{"formula": "AlAu8", "sg": "I4/mmm", "case": "(101)-oriented surface, thickness t = 14.4 Å", "xc": "HSEsol", "density of states within about 0.2 eV of the Fermi level [states/eV per atom]": 0.293}
{"formula": "FeRu2Ti3", "sg": "P4/mmm", "case": "Mn_{Ru}, 12.5% Mn-doped", "xc": "DFT (PBEsol)", "remark": "doubtful: the average over energy may be far from the value at the Fermi level itself, and can even change the other way", "density of states within about 0.4 eV of the Fermi level [states/eV per atom]": 0.389}
{"formula": "Co3N", "sg": "P6322", "case": "Al substituting for Co, 1 in 18", "xc": "HISS", "remark": "doubtful: the k-mesh, or the interpolation on it, may be too coarse", "net spin moment of the cell [μB]": 30, "largest spin moment on one atom [μB]": 2.171}
{"formula": "BiAlS2", "sg": "P2/c", "case": "(010)-oriented surface, thickness t = 10.5 Å", "xc": "rev-vdW-DF2", "work function [eV]": 5.15}
{"formula": "Zn2MgSrSi2", "sg": "P-3m1", "case": "(11-20)-oriented surface, thickness t = 4.2 Å", "xc": "WC", "remark": "doubtful: the gap is so narrow that the bands may be crossed or inverted", "calculated band gap [eV]": 0.07}
{"formula": "Mo3Zn2O8", "sg": "P6_3mc", "case": "Pb_{Zn} (6-fold site), 1 out of 4", "xc": "DFT (PBEsol)", "remark": "doubtful: this method may have relaxed the cell to another structure than the given one", "density of states within about 0.4 eV of the Fermi level [states/eV per atom]": 0.099}
{"formula": "In4P2AsSb", "sg": "P-4m2", "case": "As_{P}[0], 32-atom host supercell, chemical potentials taken from the elemental phases", "xc": "r2SCAN meta-GGA", "formation energy [eV]": -0.08}
{"formula": "MgO8Cl2", "sg": "P2_1/c", "case": "S_{O} (site 4 of 4), 1 out of 32", "xc": "DFT (PBEsol)", "remark": "doubtful: the cell isn't fully relaxed", "substitution energy [eV]": 2.76}
{"formula": "ZrPdIn2", "sg": "P4/mmm", "case": "Cd substituting for In, 1 in 16", "xc": "DFT (PBEsol)", "density of states within about 0.4 eV of the Fermi level [states/eV per atom]": 0.472}
{"formula": "GaMo4GeC2", "sg": "P-6m2", "case": "Zn_{Ge}, 1 out of 4", "xc": "DFT (PBEsol)", "density of states within about 0.4 eV of the Fermi level [states/eV per atom]": 0.552}
{"formula": "MoTa7", "sg": "P-1", "case": "Hf_{Ta} (next to 4 Mo and 4 Ta), 1 out of 28", "xc": "r2SCAN meta-GGA", "substitution energy [eV]": 0.32}
{"formula": "Sn2NiIr7Ge2", "sg": "Cm", "xc": "HSE06 hybrid DFT", "calculated band gap [eV]": 0.00}
{"formula": "InCo2U2", "sg": "P4/mbm", "case": "Zn_{In}, 16.7% Zn-doped", "xc": "r2SCAN meta-GGA", "lattice constant a [Å]": 7.345, "lattice constant c [Å]": 3.249, "mean distance from the doped site to its 14 nearest neighbours [Å]": 3.055, "change in volume per atom [%]": -1.151}
{"formula": "ordered Si0.5Sn0.5", "sg": "P4_322", "case": "(001)-oriented surface, d_slab = 8.9 Å, hydrogen termination", "xc": "HSE06 hybrid DFT", "calculated smallest direct gap [eV]": 1.879}
{"formula": "AlSc3O6", "sg": "R-3", "xc": "optB88-vdW", "calculated widest gap near the Fermi level [eV]": 4.437, "calculated gap between filled and empty levels [eV]": 4.437}
{"formula": "SnGa2Ba2GeSb6", "sg": "Pm", "xc": "DFT (PBEsol)", "formation energy [eV/atom]": -0.31}
{"formula": "Pb3SSeTe", "sg": "C2/m", "case": "(110)-oriented surface, thickness t = 12.4 Å", "xc": "r2SCAN meta-GGA", "ionization potential [eV]": 4.80}
{"formula": "Pd7Ge", "sg": "Fm-3m", "case": "neutral Ge vacancy, 32-atom cell, Pd-rich", "xc": "r2SCAN meta-GGA", "formation energy [eV]": 1.28}
{"formula": "2H-NbS2", "xc": "SCAN", "density of states within about 0.4 eV of the Fermi level [states/eV per atom]": 0.690}
{"formula": "ZnY6Te3S2", "sg": "C2/m", "case": "Se_{S}, 1 out of 6", "xc": "r²SCAN+SOC", "density of states within about 0.4 eV of the Fermi level [states/eV per atom]": 0.390}
{"formula": "GaIn2Te3", "sg": "I4/mmm", "case": "(100)-oriented surface, thickness t = 8.6 Å", "xc": "r2SCAN meta-GGA", "mean distance to the nearest neighbour [Å]": 2.855, "distance between the film's outermost nuclei [Å]": 7.409, "shortest distance between two atoms [Å]": 2.641}
{"formula": "USi3", "sg": "Pm-3m", "case": "Lu_{U}, 1 out of 8", "xc": "TM", "substitution energy [eV]": 0.59}
{"formula": "Al3AuLa3Si2", "sg": "P31m", "xc": "OFR2", "density of states within about 0.4 eV of the Fermi level [states/eV per atom]": 0.468}
{"formula": "ordered Hf0.5Zr0.5O2", "sg": "I4_1md", "case": "v_{Hf}[0], simulation box of 24 atoms", "xc": "DFT (PBEsol)", "net spin moment of the cell [μB]": 4, "largest spin moment on one atom [μB]": 0.660}
{"formula": "Fe8Si", "sg": "I4/mmm", "case": "(101) surface, 9.3 Å film", "xc": "r2SCAN meta-GGA", "remark": "doubtful: this method may have relaxed the cell to another structure than the given one", "density of states within about 0.2 eV of the Fermi level [states/eV per atom]": 0.597}
{"formula": "ordered FeSi0.25Ge0.75", "sg": "Im-3m", "xc": "r2SCAN meta-GGA", "transverse speed of sound in a polycrystal [km/s]": 2.772, "elastic Debye temperature [K]": 414.4}
{"formula": "Cu8CaAs4", "sg": "I4/m", "xc": "SevenNet-0 (machine-learned potential)", "bulk modulus [GPa]": 65}
{"formula": "Ca4Rb2KCsAs4", "sg": "I4mm", "xc": "PBEsol+D3(BJ)", "hole mass (harmonic mean over directions) [m_e]": 1.035, "energy of mixing from CsRbCa2As2 and KRbCa2As2 in the P4mm structure [meV/atom]": 0.210}
{"formula": "ZrCr6P4", "sg": "P-6m2", "case": "neutral Zr-on-Cr antisite (11-fold site), 33-atom cell, from the pure elements", "xc": "DFT (PBEsol)", "remark": "doubtful: the cells may be in different spin or electronic states, so their differences needn't come from the stated change", "formation energy [eV]": -0.17}
{"formula": "Sn6CuCo", "sg": "R-3", "case": "(10-10)-oriented surface, thickness t = 3.5 Å", "xc": "DFT (PBEsol)", "mean distance to the nearest neighbour [Å]": 2.490, "distance between the film's outermost nuclei [Å]": 2.848, "shortest distance between two atoms [Å]": 2.353}
{"formula": "PtV2Se6", "sg": "C2/m", "xc": "HSE06+D3(BJ)", "density of states within about 0.2 eV of the Fermi level [states/eV per atom]": 0.331, "spin polarisation near the Fermi level [%]": 48.84, "largest spin moment on one atom [μB]": 1.571}
{"formula": "PdGdKO3", "sg": "C2/m", "case": "Pd_{i}[0], 36-atom host supercell, chemical potentials taken from the elemental phases", "xc": "HSE06 hybrid DFT", "remark": "doubtful: it includes the strain energy of another functional's geometry", "formation energy [eV]": 2.82}